Calculated properties

We ran DFT-r2SCAN on Na4Ga3Ge3O12(OH) [Cc] and found that its magnetization M is 0.0 μB/atom.

When Rh3Ta4(20-21) surface [P6/mmm, no. 191] is calculated with DFT-r2SCAN, the surface energy per unit area is 2.6 J/m2.

When Al2C3N6 [R-3c, no. 167] is calculated with DFT-r2SCAN, the CBM effective mass is 0.97 mₑ.

When Al3Hf2Ni [R-3m, no. 166] is calculated with DFT-r2SCAN, the computed bandgap is 0.0 eV.

When Hf4N5Rb [R3m, no. 160] is calculated with DFT-r2SCAN, the magnetization M is 0.0 μB/atom.

When Ca4Ga6O14 [R3m, no. 160] is calculated with DFT-HSE06, the cell volume per atom is 16 Å³ per atom.

We ran PET-MAD, on structures that it relaxed and DFT didn't on In3Ir(111) surface [P4_2/mnm, no. 136] (remark: on (111), nearest to Ir) and found that its E_a(H2(g) dissociative adsorption, MLIP//MLIP) is 0.28 eV, its E_TS for H2 dissociation (relaxed and evaluated with an ML potential) is 0.28 eV and its machine-learned force field (MLFF) energy of side-by-side H2 dissociation products at MLFF-optimized geometries is -0.30 eV.

We ran r²SCAN+rVV10 on B3 silver monochloride(210) surface (remark: perhaps lowered by a distortion) and found that its surface energy per unit area is 0.2 J/m2.

We ran DFT-HSE06 on LaO9Sb3 [P2_1/m, no. 11] and found that its computed minimum direct energy gap is 3.31 eV.

We ran G0W0 with spin-orbit coupling on HgAl2GeAs4 [I-42m] and found that its computed bandgap is 1.3 eV.

When CsO6TeV [Ima2, no. 46] is calculated with DFT-r2SCAN, the magnetization M is 0.0 μB/atom.

When Mn2O12SnTi3 [C2/m, no. 12] is calculated with r²SCAN+U, the magnetization M is 0.0 μB/atom.